Simulation summary

rev-vdW-DF2 gives the band of the Mo-O stretch of O bonded to Mo and Si (mixed with the Si-O stretch of O bonded to Mo and Si; one mode per cell) at the reacting site before the step O-MoCl4* + H2S → O-MoCl3(SH)* + HCl (earlier: MoCl5 binds at O-H and loses Cl as HCl) on hydroxylated (101) face of α-cristobalite SiO$_2$ with 4.9 OH nm⁻² present as single silanols (simulation cell of 1.6 nm²) (remark: such values missed their lab check in r2SCAN+rVV10) a wave number (harmonic) of 923 cm-1.